DFT results

compound  system  theory  remark  stable charge with the Fermi level at the VBM of Al0.25Ga0.75N [e]  stable charge with the Fermi level at the CBM of Al0.25Ga0.75N [e]
H interstitial at SiO$_{2}$/polar Al$_{0.25}$Ga$_{0.75}$N interfaces  SiO$_{2}$/Al$_{0.25}$Ga$_{0.75}$N(000$\bar{1}$) (N face) interface 2, 2.6 Å into the Al$_{0.25}$Ga$_{0.75}$N, 1 N bonded at q = +1, 3 Al bonded at q = -1  DFT-HSE06  one site in one model; shallow levels aren't counted; its depth differs with its charge  1  -1
near-interface N dangling bond back-bonded to two Si for Si$_{3}$N$_{4}$ on polar Al$_{0.25}$Ga$_{0.75}$N faces  d = 2.8 Å into a-Si$_{3}$N$_{4}$ from the metal-polar (0001) Al$_{0.25}$Ga$_{0.75}$N interface (#1)  DFT-r2SCAN  one site in one model; shallow levels aren't counted  1  -1
interstitial H near the Al$_{2}$O$_{3}$/Al$_{0.25}$Ga$_{0.75}$N(0001) interface  amorphous Al$_{2}$O$_{3}$ side of interface 2, 2.1 Å in, Al$_{0.25}$Ga$_{0.75}$N N face (000$\bar{1}$), bonds to 1 O when q = +1, to 2 Al when q = -1  TASK  one site in one model; shallow levels aren't counted; its depth differs with its charge  1  -1